| Crystal | Space group | Functional | Remark | Result |
|---|---|---|---|---|
| Sn2Cd4SeTe5 | P3m1 | r²SCAN | without LO-TO splitting | ω_max(Γ) 145 1/cm |
| SrAgGaN | P4/nmm | LDA | - | density of states within about 0.2 eV of the Fermi energy 0.256 states/eV per atom |